Formula & Space group & Theory & Electron-phonon coupling constant λ & Electrons' mean free path at 300 K [nm] \\
\hline
orthorhombic Cu$_3$Al$_5$ & Amm2 & r2SCAN & 0.357 & 13.32 \\
orthorhombic Sc$_3$InB$_4$ & Pmmm & r2SCAN & 0.317 & 8.718 \\
orthorhombic Mo$_2$IrRh & Cmmm & r2SCAN & 0.371 & 12.93 \\